Simulation summary

Task: estimate the G0W0@ωB97X-D3(BJ)//ωB97X-D3(BJ) result for gaseous Zr(NH2)2(NMe2) (name: diamido(dimethylamido)zirconium) (remark: not checked against measurements).
Answer: binding energy of occupied level 13 (counted from the highest, with levels of like energy grouped) 15.8 eV, binding energy of occupied level 14 (counted from the highest, with levels of like energy grouped) 15.8 eV, binding energy of occupied level 15 (counted from the highest, with levels of like energy grouped) 19.8 eV, binding energy of occupied level 16 (counted from the highest, with levels of like energy grouped) 22.9 eV, binding energy of occupied level 17 (counted from the highest, with levels of like energy grouped) 25.3 eV and binding energy of occupied level 18 (counted from the highest, with levels of like energy grouped) 27.0 eV

Task: estimate the ωB97M-V/C-PCM//B3LYP-D4 result for the aqueous cleavage of the Ga-As bond of Ga(OH)2(H2O)-AsH2 (a cluster model of GaAs) by H3PO4 (4 further explicit waters, etchant at 1 mol/L, a path on which the metal first binds the new group) (remark: this method missed its lab check; includes the metal's uptake of water; the metal may hold too few waters).
Answer: Gibbs energy of the third transition state relative to the separated reactants (Ga-As breaks, 25 °C) -3.6 kJ/mol

Q: What does HSE06 hybrid DFT give for a Ga vacancy with added H near the interface of Al2O3 on GaN(0001) (0.8 Å into the GaN from interface 1, the Ga face, (0001), of GaN against Al2O3) (remark: one site in one model; a metastable level; includes a wider rearrangement of the stack; a broken-symmetry spin state; this method missed its lab check)?
A: The transition level above valence band of GaN (+1/0) is 0.59 eV.

Task: estimate the harmonic transition-state theory on optB88-vdW//rev-vdW-DF2 result for the reaction Al(C2H5)(EtCp)* → Al(EtCp)* + C2H5* on Al-terminated Ni2Al3(10-11) (remark: the same calculation in rev-vdW-DF2 missed its lab check on barriers; an adsorbate's ring lies on the surface, and has nearly left its metal; the barrier may be too low, as DFT didn't follow the whole path; the barrier may be far too high, as the path may not begin at the reactant's lowest pose).
Answer: log10 of the forward rate constant in s⁻¹ (200 °C) 7.0, log10 of the forward rate constant in s⁻¹ (300 °C) 8.1 and log10 of the forward rate constant in s⁻¹ (400 °C) 8.9

Q: What does r2SCAN meta-GGA give for the Be(Ga)-Si(In) associate in CuAu-I ordered In0.5Ga0.5As (P-4m2, No. 115) (In and Ga in alternate (001) planes (the real alloy is mostly random), charge 0) (remark: such values missed their lab check; one k-point can split like atoms by about 0.3 eV)?
A: The initial-state As 3d binding-energy shift from the perfect crystal (one atom 1.3 Å from the defect's centre) is 0.18 eV, the initial-state As 3d binding-energy shift from the perfect crystal (one atom 3.1 Å from the defect's centre, the lower in value of 2 sorts there) is -0.26 eV, the initial-state As 3d binding-energy shift from the perfect crystal (one atom 3.1 Å from the defect's centre, the higher in value of 2 sorts there) is 0.39 eV, the initial-state As 3d binding-energy shift from the perfect crystal (one atom 3.2 Å from the defect's centre, the lower in value of 2 sorts there) is -0.28 eV, the initial-state As 3d binding-energy shift from the perfect crystal (one atom 3.2 Å from the defect's centre, the higher in value of 2 sorts there) is 0.40 eV and the initial-state As 3d binding-energy shift from the perfect crystal (one atom 4.1 Å from the defect's centre) is -0.25 eV.

Q: What does r2SCAN meta-GGA give for an O atom (bonded to 1 In and 2 Zn; 2.90 Å from the defect) at an O vacancy (charge +2; the missing O was bonded to 4 In; nearest metals In at 1.7 Å, In at 2.5 Å, In at 2.7 Å, In at 2.7 Å and Zn at 3.5 Å) in amorphous ternary oxide containing indium and zinc in a mole ratio of 1 to 1 (remark: not checked against measurements; a learned potential made the glass; the structure isn't a minimum in HSE06; without the cell's charged background, about 0.2 eV higher per unit of positive charge; with the core hole its sign may differ)?
A: The initial-state O 1s binding-energy shift (relative to its element's mean in the defect-free film) is -0.11 eV and the initial-state O 1s binding-energy shift (relative to the same atom without the defect) is -0.05 eV.

Task: estimate the r2SCAN meta-GGA result for Al diffusion along the Σ5 (210)[001] symmetric tilt grain boundary in fcc Rh (remark: this method missed its lab check).
Answer: energy of the substitutional Al above the most stable state of Al there 0.00 eV, energy of the pair of substitutional Al and a vacancy on Rh sites above the most stable state of Al there 1.15 eV and energy of the Al interstitial or interstitialcy above the most stable state of Al there 0.54 eV

Task: estimate the HSE06 on r²SCAN+rVV10 geometries result for an isolated SnO2(110) slab of 2 cation planes built from the α-PbO2-like Pbcn phase (indexed on a 4.7 × 5.7 × 5.2 Å cell, bare) (remark: this method missed its lab check; the k-mesh can miss a band edge).
Answer: ionisation energy (from the bulk band edge, mean of both faces) 8.90 eV

Task: estimate the HSE06 hybrid DFT result for an O vacancy with added Cl near the interface of monoclinic HfO2(001) on amorphous SiO2 (0.7 Å into the monoclinic HfO2 from interface 1) (remark: one site in one model; this method missed its lab check).
Answer: transition level above valence band of monoclinic HfO2 (0/-1) 5.41 eV

Task: estimate the HSE06 on r²SCAN geometries result for the nearest metal to an H on metal at an O vacancy holding two H (charge 0) in amorphous In-Zn oxide (In:Zn = 2:1) (remark: such values missed their lab check, which had only other elements; a learned potential made the glass; some sites aren't minima in HSE06; some sites include a lasting rearrangement of the glass).
Answer: size of the quadrupole coupling C_Q of ¹¹⁵In (mean over 12 sites where that is In) 250 MHz, size of the quadrupole coupling C_Q of ¹¹⁵In (lowest of 12 sites where that is In) 64 MHz, size of the quadrupole coupling C_Q of ¹¹⁵In (highest of 12 sites where that is In) 412 MHz, scatter (1σ) of the size of the quadrupole coupling C_Q of ¹¹⁵In (over 12 sites where that is In) 105 MHz, size of the quadrupole coupling C_Q of ¹¹⁵In (mean over the 6 sites where it's bonded to 4 O and 1 H) 214 MHz and size of the quadrupole coupling C_Q of ¹¹⁵In (mean over the 5 sites where it's bonded to 5 O and 1 H) 320 MHz

Q: What does DFT (PBEsol) give for the band of the bend of OH bonded to two Zn (one mode per cell) at the reacting site before the step O-H* + HfCl4 → O-HfCl3* + HCl on a-InGaZnO4 with 6.9 surface OH sites per nm² (1.2 nm² cell) (remark: such values missed their lab check in r2SCAN+rVV10; one small patch, and a learned potential made the glass)?
A: The harmonic wavenumber is 762 cm-1.

Q: What does ωB97M-V/SMD//B3LYP-D4 give for the wet-etch step in which OH⁻(aq) cleaves the Si-Si bond of Si(OH)3-Si(OH)3 (cluster model of Si) (3 further explicit waters, etchant at 1 mol/L, associative path) (remark: this method missed its lab check)?
A: The Gibbs energy of the product complex relative to the separated reactants (25 °C) is -161.2 kJ/mol.

Task: estimate the LAK on r²SCAN geometries result for an O atom (bonded to 2 Ga and 2 Zn; 3.12 Å from the defect) at interstitial H (charge -1; as H on metal; nearest metals Zn at 1.6 Å, Zn at 2.2 Å, Zn at 2.4 Å, Zn at 2.8 Å and Ga at 2.8 Å) in amorphous ternary oxide containing gallium and zinc in a mole ratio of 1 to 1 (remark: such values missed their lab check; a learned potential made the glass; usually not the lowest form at this charge; includes a lasting rearrangement of the glass).
Answer: quadrupole coupling C_Q of ¹⁷O -3.36 MHz

Task: estimate the transition-state theory on ωB97M-V//r²SCAN+rVV10 result for the reaction Ge-H* + ZrCl4 → Ge-ZrCl3* + HCl (ligand exchange on a hydrogen-ended surface) on H-passivated Ge(100)-(2×1), each dimer atom bonded to one H (1.28 nm² cell) (remark: not checked against measurements; the products lie above the transition state).
Answer: log10 of the rate of crossing the barrier in s⁻¹ (from the gas at 1 Torr, per free site, 100 °C) -11.5, log10 of the rate of crossing the barrier in s⁻¹ (from the gas at 1 Torr, per free site, 200 °C) -8.7, log10 of the rate of crossing the barrier in s⁻¹ (from the gas at 1 Torr, per free site, 300 °C) -6.8, log10 of the rate of crossing the barrier in s⁻¹ (from the gas at 1 Torr, per free site, 400 °C) -5.5, log10 of the rate constant of crossing the barrier in s⁻¹ (from the adsorbed state, 100 °C) -8.6 and log10 of the rate constant of crossing the barrier in s⁻¹ (from the adsorbed state, 200 °C) -4.0

Task: estimate the HISS result for the Ga2In≡As• dangling-bond center near the Al2O3/In0.5Ga0.5As(110) interface (1.0 Å into the In0.5Ga0.5As from interface 1, the upper (110) face of In0.5Ga0.5As against Al2O3, total charge 0, reaction: As• + HCl → As-Cl + H) (remark: one path at one site in one model; may include a change elsewhere in the stack; not checked against measurements).
Answer: reaction energy from separated reactants to separated products 1.69 eV

Task: estimate the HSE06-D3(BJ)//r²SCAN+rVV10 result for the etch step (*Si)Si(OH)3 + H2O2(g) → *Si(OH) + Si(OH)4(g) (H2O2 breaking the last Si-Si back bond; once the site has reacted with 2 H2O) on (110)-oriented silicon in which every top surface atom carries one H atom (1.25 nm² cell) (remark: not checked against measurements; may include the relief of strain in an etched pit).
Answer: reaction energy (from the separated reactants to the separated products) -6.32 eV, reaction energy (from the separated reactants to the adsorbed products, before desorption) -7.02 eV and desorption energy of the gaseous product 0.69 eV